Calculated properties

transition state in the aqueous oxidation of the Ge-H bond of GeH2(SiH3)-H (a cluster model of SiGe) by ClO⁻, 3 further explicit waters, etchant at 1 mol/L, one-step oxidation; at this point: Ge-O forms, H-O forms, Ge-H breaks and O-Cl breaks / ωB97M-V/SMD//B3LYP-D4 / Ge-H WBO (bond to leaving group) 0.63 / IAO charge on the central Ge atom 0.24 e / intrinsic atomic orbital (IAO) charge of the departing hydrogen 0.07 e / Wiberg bond index of the forming Ge–O bond 0.14
transition state in the aqueous oxidation of the Ge-H bond of GeH(SiH3)2-H (a cluster model of SiGe) by HO2⁻, 3 further explicit waters, etchant at 1 mol/L, one-step oxidation; at this point: Ge-O forms, H-O forms, Ge-H breaks, O-O breaks and H transfer / ωB97M-V/SMD//B3LYP-D4 (remark: probably too high, as this functional overestimates saddles with a long O-O bond) / Ge-H WBO (bond to leaving group) 0.63 / IAO charge on the central Ge atom 0.06 e / intrinsic atomic orbital (IAO) charge of the departing hydrogen 0.09 e / Wiberg bond index of the forming Ge–O bond 0.18